At the r2SCAN+rVV10 level, the reaction Al-O-H* + GaMe3 → Al-O-GaMe2* + CH4 (next cycle's ligand exchange; following O-H* + AlMe3 → O-AlMe2* + CH4 and then O-AlMe2* + H2O → O-AlMe(OH)* + CH4 and then O-AlMe(OH)* + H2O → O-Al(OH)2* + CH4; the grafted Al is bonded to one O and one OH of the surface) on SiO2(101) (α-cristobalite, 4.9 single silanols/nm²) (slab area 1.63 nm² per cell) (remark: the reference surface relaxed to a lower form; the starting fragment isn't quite the equation's) shows a length of the new Ga-O bond in the product of 2.06 Å.